- hexagonal AlNb2B6 (space group P6/mmm): HSE06 calculated bandgap 0.00 eV
- tetragonal Zn3AlO4 (space group I-42m): HISS calculated bandgap 0.00 eV
- K2SeS (space group P63mc), +3% biaxial strain in the (0001) plane: r²SCAN calculated bandgap 1.63 eV
- RuCuSn (space group P4/nmm): PBEsol calculated bandgap 0.00 eV
- B20 NiSi (space group P2_13), -3% biaxial strain parallel to (001), zero out-of-plane strain: SCAN+rVV10 calculated bandgap 0.00 eV; vs experiment: unstrained NiSi (Pnma): band gap = 0 eV (metallic, no gap)
- tetragonal Sr2CaAl3 (space group P4/mmm): HSE06 calculated bandgap 0.00 eV
- Hg2Ag3 (space group C2/m): HISS calculated bandgap 0.00 eV
- rhombohedral RhAl3S6 (space group R-3), [0001] axis strained uniaxially by -0.8%: MVS calculated bandgap 1.26 eV
- tetragonal TaRh (space group P4/mmm), at the lattice parameters of VRh: HSE12 calculated bandgap 0.00 eV; vs experiment: unstrained TaRh (phase not stated): band gap = 0 eV (a metal, no gap)
- trigonal HfSnSe2Te2 (space group P-3m1), [0001] axis strained uniaxially by -1.2%: HSE06+D3(BJ) calculated bandgap 0.00 eV
- orthorhombic La2Ag4ZnIn3 (space group Amm2), +6.75% [100]/[010] shear strain: LDA calculated bandgap 0.00 eV
- tetragonal Zr4ZnGa (space group I422): HSE06 calculated bandgap 0.00 eV